DFT results

Within r2SCAN, La2PdAg2 in Amm2, No. 38 is found to have a ΔEf of -0.5 eV atom⁻¹.
Within r2SCAN+U shifted to the HSE06 gap, CeY3(BO3)4 in R32, No. 155 is found to have a n(0) of 1.68, a high-frequency dielectric constant of 2.82, a n(589 nm) of 1.69, an optical birefringence (λ → ∞) of 0.047, a birefringence at 589 nm of 0.049 and an Abbe value of 77.
Within r2SCAN+rVV10, CsTlGeTe5 in I4/mcm, No. 140 is found to have a ΔEf of -0.4 eV atom⁻¹.
SrCuPS4 in I-4 was studied in r2SCAN+rVV10, where its calculated bandgap equals 2.2 eV.
Within r2SCAN, pseudo-hollandite TlCr5Se8 is found to have a principal component of the electric field gradient at the thallium site of -7.85 ×10²¹ V/m² and an EFG asymmetry parameter η at the Tl site of 0.41.
Ag3TiTe4 in P-43m, No. 215 was studied in r2SCAN+rVV10, where its unscreened free-electron (Drude) plasma energy equals 2.01 eV, its lowest plasmon excitation energy equals 0.80 eV, its transparency bandwidth above the plasmon resonance equals 0.00 eV, its solar energy absorption of an opaque layer equals 72 %, its fraction of daylight transmitted by a 10-nm-thick film equals 46 % and its mean imaginary dielectric constant ε₂ due to interband transitions at wavelengths of 800 to 2500 nm equals 3.8.
Within r2SCAN+U, SrPuRuO6 in P-31c is found to have a principal component of the electric field gradient at the strontium site of -3.16 ×10²¹ V/m², an EFG asymmetry parameter η at the Sr site of 0.09, an absolute value of the nuclear quadrupole coupling constant of strontium of 23.3 MHz, a highest NQR transition frequency for Sr of 3.88 MHz, a principal component of the electric field gradient at the ruthenium site of 0.94 ×10²¹ V/m² and an EFG asymmetry parameter η at the Ru site of 0.39.
Within r2SCAN, TlNd(SeO4)2 in C2/m, No. 12 is found to have a nearest-neighbour Se–O distance of 1.61 Å, a nearest-neighbour Nd–O distance of 2.33 Å and a nearest-neighbour Tl–O distance of 2.94 Å.
PdSbAs in P213, No. 198 was studied in r2SCAN, where its density of electronic states at εF equals 0.25 per eV per atom.
Y3Pt4In4 in Immm, No. 71 was studied in r2SCAN, where its principal component of the electric field gradient at the indium site equals -9.59 ×10²¹ V/m², its EFG asymmetry parameter η at the In site equals 0.36, its absolute value of the nuclear quadrupole coupling constant of indium equals 179 MHz and its highest NQR transition frequency for In equals 29.5 MHz.
Within r2SCAN + spin-orbit coupling, C2H6Br2SSe in P21/c, No. 14 is found to have a SOC-corrected r2SCAN band gap of 2.51 eV.
Mg2Ni3Ge2 in Pmma, No. 51 was studied in r2SCAN, where its number of electrons in occupied 3d states per Ni atom equals 9.0, its normalized first moment of the occupied Ni 3d projected density of states about EF equals -2.05 eV, its number of electrons in occupied 4s states per Ge atom equals 1.6, its normalized first moment of the occupied Ge 4s projected density of states about EF equals -9.38 eV, its number of electrons in occupied 4p states per Ge atom equals 3.6 and its normalized first moment of the occupied Ge 4p projected density of states about EF equals -3.70 eV.
LaMg4Rh2 in P42/mnm, No. 136 was studied in r2SCAN, where its real part of the relative permittivity at 633 nm equals -9.5 and its ε″(633 nm) equals 18.
LaRuZn in P-62m was studied in r2SCAN, where its interband ε2 at 3 eV equals 15 and its interband ε2 at 5 eV equals 7.0.
Within r2SCAN, Mg5NpN5 in C2/m, No. 12 is found to have a nearest-neighbour Np–N distance of 2.13 Å and a nearest-neighbour Mg–N distance of 2.15 Å.
Within r2SCAN+rVV10, C16H12FIO2S in P-1, No. 2 is found to have an electron effective mass me* at 21° from a of 5.3 m_e, an electron effective mass along an axis tilted 23 degrees from [01−1] of 16 m_e and an electron effective mass along an axis tilted 9 degrees from [1−1−1] of 20 m_e.
La6ZnGa3 in P21/m, No. 11 was studied in r2SCAN, where its atomic volume equals 28 Å3/atom.
NiHfTe2 in Cmce was studied in r2SCAN+rVV10, where its number of electrons in occupied 3d states per Ni atom equals 8.9, its normalized first moment of the occupied Ni 3d projected density of states about EF equals -1.97 eV, its number of electrons in occupied 5d states per Hf atom equals 3.1, its normalized first moment of the occupied Hf 5d projected density of states about EF equals -2.99 eV, its number of electrons in occupied 5s states per Te atom equals 1.8 and its normalized first moment of the occupied Te 5s projected density of states about EF equals -11.60 eV.
AgPtF6 in P-1 was studied in r2SCAN, where its single-crystal elastic constant C45 equals 1.7 GPa, its single-crystal elastic constant C46 equals -4.6 GPa and its single-crystal elastic constant C56 equals 6.8 GPa.
C6H9BrN4O in P-1 was studied in HSE06, where its calculated bandgap equals 4.4 eV.
Cs2AgI3 in Pnma, No. 62 was studied in r2SCAN+rVV10, where its energy separation between the two highest valence bands equals 0.00 eV.
La6ScSe8 in Fm-3m was studied in r2SCAN+rVV10, where its unscreened plasma frequency equals 3.13 eV, its rms Fermi velocity ⟨v_F²⟩^(1/2) equals 4.77 ×10⁵ m/s and its product of resistivity and mean free path equals 26.4 ×10⁻¹⁶ Ω m².
Within r2SCAN, Y3ONTe2 in Pnma, No. 62 is found to have a mean Bader atomic volume of yttrium of 15.0 Å³, a mean Bader atomic volume of oxygen of 13.5 Å³, a mean Bader atomic volume of nitrogen of 17.8 Å³ and a mean Bader atomic volume of tellurium of 43.6 Å³.
YTaSn in P4/nmm, No. 129 was studied in r2SCAN, where its nearest-neighbour Ta–Sn distance equals 2.92 Å and its nearest-neighbour Y–Sn distance equals 3.06 Å.
V4WMo5 in P4/mmm, No. 123 was studied in r2SCAN (remark: metallic, and in good metals electrons carry most of the heat), where its B/G ratio equals 3.08, its vl equals 6.02 km s⁻¹, its vt equals 2.86 km s⁻¹, its average sound speed v_avg equals 3.22 km s⁻¹, its Debye temperature (ΘD) equals 392 K and its κ_min equals 1.1 W m-1 K-1.
Within r2SCAN, double perovskite Ba2TmRuO6 is found to have a principal component of the electric field gradient at the barium site of 0.183 ×10²¹ V/m², an EFG asymmetry parameter η at the Ba site of 0.00, an absolute value of the nuclear quadrupole coupling constant of barium of 1.05 MHz, a highest NQR transition frequency for Ba of 0.523 MHz, a principal component of the electric field gradient at the ruthenium site of 0.00 ×10²¹ V/m² and a principal component of the electric field gradient at the oxygen site of 5.40 ×10²¹ V/m².
CaLaNiO4 in I4mm, No. 107 was studied in r2SCAN+U (remark: metallic, and in good metals electrons carry most of the heat), where its B/G ratio equals 1.94, its vl equals 6.73 km s⁻¹, its vt equals 3.72 km s⁻¹, its average sound speed v_avg equals 4.15 km s⁻¹, its Debye temperature (ΘD) equals 534 K and its κ_min equals 1.5 W m-1 K-1.
Within r2SCAN, Sc4RuPt3 in P4/mmm, No. 123 is found to have a number of electrons in occupied 3d states per Sc atom of 1.8, a normalized first moment of the occupied Sc 3d projected density of states about EF of -2.83 eV, a number of electrons in occupied 4d states per Ru atom of 7.5, a normalized first moment of the occupied Ru 4d projected density of states about EF of -2.11 eV, a number of electrons in occupied 5d states per Pt atom of 9.0 and a normalized first moment of the occupied Pt 5d projected density of states about EF of -3.87 eV.
Within HSE06, Na2ZrSi4O11 in C2/c is found to have a calculated bandgap of 6.4 eV.
C10H6Br6HgN2 in C2/m, No. 12 was studied in r2SCAN+rVV10 shifted to the HSE06 gap, where its photon energy at which the direct absorption coefficient reaches 1 μm⁻¹ equals 3.90 eV, its calculated E_onset − Eg equals 0.33 eV, its photon energy at which the direct absorption coefficient reaches 10 μm⁻¹ equals 4.55 eV, its absorption coefficient at 589 nm from direct transitions equals 0.00 per μm and its ideal solar cell efficiency for a 0.5 μm thick absorber with direct absorption only equals 0.1 %.
Within HSE06, Ag3FeCl2F6 in C2/m, No. 12 is found to have a largest sphere-integrated Fe moment magnitude of 4.06 μ_B, a largest sphere-integrated Ag moment magnitude of 0.46 μ_B and a largest sphere-integrated Cl moment magnitude of 0.24 μ_B.
Within r2SCAN, Rh3Ir4 in I4/mmm, No. 139 is found to have a mean Bader atomic volume of rhodium of 13.5 Å³ and a mean Bader atomic volume of iridium of 14.4 Å³.